Simulation summary

ordered GaP$_{0.125}$As$_{0.5}$Sb$_{0.375}$ (#8), neutral gallium vacancy (site 5 of 8), supercell of 32 atoms by PBE0 (remark: doubtful) -> total spin magnetic moment of the cell 0.500 μB, maximum atom-resolved spin moment 0.162 μB
ordered W$_{0.5}$Mo$_{0.5}$S$_{0.75}$Te$_{1.25}$ (#156), niobium-for-tungsten substitution (next to 6 Te), 25% Nb substitution by BEEF-vdW (remark: doubtful: the moment doesn't fit the electron count, so bands are partly filled on this k-mesh) -> total spin magnetic moment of the cell 0.712 μB, maximum atom-resolved spin moment 0.327 μB